DFT results

compound; symmetry; functional; result
Ba4Bi3MnO12; Im-3m; DFT (r2SCAN); "mean Bader basin volume (Ba) 23.2 Å³; mean Bader basin volume (Bi) 13.4 Å³; mean Bader basin volume (Mn) 7.6 Å³; mean Bader basin volume (O) 13.8 Å³"
orthorhombic Mg₃Sn₂O₇; Cmc2₁, no. 36; DFT (r2SCAN); "mean Bader basin volume (Mg) 5.0 Å³; mean Bader basin volume (Sn) 9.7 Å³; mean Bader basin volume (O) 14.0 Å³"
cubic TaVW₂; Fm3̄m, no. 225; DFT (r2SCAN); "mean Bader basin volume (Ta) 14.7 Å³; mean Bader basin volume (V) 10.3 Å³; mean Bader basin volume (W) 18.8 Å³"
orthorhombic MgNiSn; Pnma, no. 62; DFT (r2SCAN); "mean Bader basin volume (Mg) 6.7 Å³; mean Bader basin volume (Ni) 18.4 Å³; mean Bader basin volume (Sn) 30.4 Å³"
NbFeNi; Imma; DFT (r2SCAN); "mean Bader basin volume (Nb) 14.6 Å³; mean Bader basin volume (Fe) 12.2 Å³; mean Bader basin volume (Ni) 12.7 Å³"
monoclinic K₂NaInCl₄; P2/m, no. 10; r2SCAN+rVV10; "mean Bader basin volume (K) 21.0 Å³; mean Bader basin volume (Na) 10.2 Å³; mean Bader basin volume (In) 29.9 Å³; mean Bader basin volume (Cl) 36.8 Å³"
Ti2NbSe4; C2/m; DFT (r2SCAN); "mean Bader basin volume (Ti) 10.4 Å³; mean Bader basin volume (Nb) 15.4 Å³; mean Bader basin volume (Se) 26.5 Å³"
tetragonal Sc₂WIr₅B₂; P4/mbm, no. 127; DFT (r2SCAN); "mean Bader basin volume (Sc) 9.4 Å³; mean Bader basin volume (W) 13.6 Å³; mean Bader basin volume (Ir) 18.3 Å³; mean Bader basin volume (B) 7.2 Å³"
monoclinic Rb₂MnI₄; P2₁/m, no. 11; r2SCAN+U+rVV10; "mean Bader basin volume (Rb) 30.6 Å³; mean Bader basin volume (Mn) 16.1 Å³; mean Bader basin volume (I) 56.5 Å³"
ScZn2In; P4/mmm; DFT (r2SCAN); "mean Bader basin volume (Sc) 11.9 Å³; mean Bader basin volume (Zn) 18.9 Å³; mean Bader basin volume (In) 23.4 Å³"
monoclinic LiMnIn₄S₈; Cm, no. 8; DFT (r2SCAN); "mean Bader basin volume (Li) 3.8 Å³; mean Bader basin volume (Mn) 10.6 Å³; mean Bader basin volume (In) 16.2 Å³; mean Bader basin volume (S) 28.4 Å³"
rhombohedral Pt₃Te₈; R3̄, no. 148; r2SCAN+rVV10; "mean Bader basin volume (Pt) 21.0 Å³; mean Bader basin volume (Te) 26.6 Å³"
orthorhombic Sr₂Au₃Zn₅; Ibam, no. 72; DFT (r2SCAN); "mean Bader basin volume (Sr) 19.0 Å³; mean Bader basin volume (Au) 28.1 Å³; mean Bader basin volume (Zn) 17.3 Å³"
rhombohedral Sc₄Pd₂Ag; R3̄m, no. 166; DFT (r2SCAN); "mean Bader basin volume (Sc) 12.8 Å³; mean Bader basin volume (Pd) 33.2 Å³; mean Bader basin volume (Ag) 24.1 Å³"
monoclinic La₂CuIrO₆; P2₁/m, no. 11; r2SCAN+U; "mean Bader basin volume (La) 17.5 Å³; mean Bader basin volume (Cu) 8.6 Å³; mean Bader basin volume (Ir) 12.4 Å³; mean Bader basin volume (O) 11.5 Å³"
Pd3PtAg; C2/m; DFT (r2SCAN); "mean Bader basin volume (Pd) 15.2 Å³; mean Bader basin volume (Pt) 16.7 Å³; mean Bader basin volume (Ag) 15.0 Å³"